Within r2SCAN+rVV10, aluminum and scandium co-doped monoclinic HfO₂ (P21/c) on 3.12% and 3.12% of cation sites respectively, with 1.56% of O sites vacant for charge compensation (cell and ions relaxed to zero stress, single Hf₃₀AlScO₆₃ SQS cell) is found to have a density of 9.810 g/cm³ and an effective polar phonon frequency of 345 cm-1.
solid Li(hmds)(C5H13NO) (C5H13NO has SMILES COCCN(C)C) (molecular crystal, P21/c, Z = 4 (primitive cell), ordered model of the disordered structure) was studied in rev-vdW-DF2, where its density equals 0.994 g/cm³ and its lattice constant along the unique axis equals 12.757 Å.
Randomly placed S atoms on Cu sites in Cu in Fm-3m (2.9 per 100 lattice sites) was studied in PBEsol, where its density equals 9.13 g/cm³ and its volume change from the perfect crystal with as many sites (uncertain by 0.5 points or more) equals 1.1 %.
solid Mg(C6H8B)2 (C6H8B has SMILES CB1C=C[CH-]C=C1) (2 formula units per primitive cell of the P21/c molecular crystal) was studied in rev-vdW-DF2, where its density equals 1.132 g/cm³, its lattice constant along the unique axis equals 8.190 Å and its lowest optical phonon wavenumber at Γ equals 25 cm-1.
solid Cr(C17H23)2 (C17H23 has SMILES CC(C)(C)c1c[c-](C(C)(C)C)c2ccccc12) (4 formula units per primitive cell of the P21/c molecular crystal) was studied in rev-vdW-DF2, where its density equals 1.224 g/cm³ and its lattice constant along the unique axis equals 9.594 Å.
solid In2(C8H15N2)2(Et)4 (C8H15N2 has SMILES CCC(C)N=C1CCC[N-]1) (molecular crystal, space group P21/c, 2 formula units per primitive cell, hypothetical packing copied from the Al analogue) was studied in rev-vdW-DF2 (remark: the real compound may be bridged, and far less volatile), where its density equals 1.501 g/cm³ and its lattice constant along the unique axis equals 19.605 Å.
Randomly placed Ge atoms on Al sites in NiAl in Pm-3m (6.1 per 100 lattice sites, or 12% of the Al sites) was studied in PBEsol, where its density equals 6.44 g/cm³ and its volume change from the perfect crystal with as many sites (uncertain by 0.5 points or more) equals 0.8 %.
Within r2SCAN+rVV10, tetragonal HfO₂ (P42/nmc) in which lanthanum takes 12.5% of the metal sites by successively filling neighboring metal planes normal to the polar phase's c axis and is compensated by vacancies at 3.12% of the oxygen positions (unstrained Hf₂₈La₄O₆₂ supercell) (remark: the tetragonal cell is distorted, and is tetragonal only on average; the atoms moved further after the cell was relaxed, which leaves some stress) is found to have a density of 9.915 g/cm³.
Within PBEsol, nitrogen atoms inserted at random interstitial positions in Al₃Zr in I4/mmm, #139 (D0_23 structure, 5.8 defects per 100 lattice sites) (remark: the interstitials may not be on their most stable site) is found to have a density of 4.20 g/cm³ and a volume change from the perfect crystal with as many sites (uncertain by 0.5 points or more) of 1.4 %.
Within PBEsol, randomly placed Si vacancies in CoSi2 in Fm-3m (12.1 per 100 lattice sites, or 18% of the Si sites, begun with parallel moments) (remark: the lattice partly rebuilt itself on relaxing; a cell changed shape, which a film might not allow; not fully relaxed) is found to have a density of 5.22 g/cm³ and a volume change from the perfect crystal with as many sites (uncertain by 0.5 points or more) of -11.1 %.
solid V(S2CNEt2)2O (4 formula units per primitive cell of the P21/c molecular crystal) was studied in rev-vdW-DF2, where its density equals 1.515 g/cm³ and its lattice constant along the unique axis equals 13.850 Å.